First-principles data

compound  system  method  remark  quadrupole coupling C_Q of ⁶⁷Zn [MHz]
low-density amorphous InGaZnO₄ (4.75 g/cm³)  Zn atom (bonded to 4 O at 1.95 to 2.12 Å), defect-free, melt-quenched sample 6  r²SCAN with semicore states  such values missed their lab check; a learned potential made the glass  27.3